Calculated properties

r2SCAN+rVV10 run on AsAuKLa (P4/mmm) finished: theoretical lowest direct bandgap = 0.35 eV
HSE06+D3 run on Br₃ITa (C2/m) finished: net magnetization = 0.00 μB per atom
DFT (r2SCAN) run on Cu₃S₄ (P6₃/m), (11-20)-oriented surface finished: γ_surf = 0.06 J/m²
r2SCAN+rVV10 run on Rb2NaRuBr6 (C2/m) (remark: the magnetic order is undecided) finished: maximum local magnetic moment = 0.79 μ_B, saturation magnetization = 0.00 T, ferromagnetic stabilization energy relative to the lowest competing magnetic order = 0.0 meV per magnetic atom
DFT (r2SCAN) run on C₄Hf₄NZr (C2/m) finished: net magnetization = 0.00 μB per atom
DFT (r2SCAN) run on Hf₃PtSb₇ (Pnma) finished: net magnetization = 0.00 μB per atom
DFT (r2SCAN) run on Zr8AgAl2Pb4N4 (Pm) finished: rigidity modulus = 38 GPa, elastic modulus = 102 GPa
r2SCAN+rVV10 run on C₂TeY₂ (Pnma), (011)-oriented surface finished: E_vac − E_F = 2.46 eV